LiAg$_2$NiO$_3$ in No. 1; PBE+U; computed E$_g$ sampled on the k-grid (possibly larger than the full-zone gap, set to 0 when less than 0.1 eV): 0.00 eV
Ni$_3$PO$_7$ in No. 160; r2SCAN meta-GGA; computed E$_g$ sampled on the k-grid (possibly larger than the full-zone gap, set to 0 when less than 0.1 eV): 0.58 eV
RbLaNiO$_3$ in No. 12; r2SCAN meta-GGA; computed E$_g$ sampled on the k-grid (possibly larger than the full-zone gap, set to 0 when less than 0.1 eV): 0.88 eV
RbFe2F5 in Imma; r2SCAN meta-GGA; computed E$_g$ sampled on the k-grid (possibly larger than the full-zone gap, set to 0 when less than 0.1 eV): 0.46 eV
BiSbCrO$_5$ in No. 2; PBE+U; computed E$_g$ sampled on the k-grid (possibly larger than the full-zone gap, set to 0 when less than 0.1 eV): 0.91 eV
CuMn2Co3O8 in R-3m; r2SCAN meta-GGA; computed E$_g$ sampled on the k-grid (possibly larger than the full-zone gap, set to 0 when less than 0.1 eV): 0.52 eV
K$_5$FeO$_4$ in No. 59; PBE+U; computed E$_g$ sampled on the k-grid (possibly larger than the full-zone gap, set to 0 when less than 0.1 eV): 1.70 eV